With PBEsol, we obtain for ScHfCo4 [No. 216] a fully quasi-harmonic average linear thermal expansivity at room temperature using the PBEsol functional of 9.6 ppm/°C and a proportion of the positive thermal expansion contribution cancelled by negative-Grüneisen phonons at room temperature in PBEsol of 0.00 %.
Calculations on CuBe2AlO4 [P-3m1] with PBEsol yield a fully quasi-harmonic average linear thermal expansivity at room temperature using the PBEsol functional of 6.2 ppm/°C and a proportion of the positive thermal expansion contribution cancelled by negative-Grüneisen phonons at room temperature in PBEsol of 0.00 %.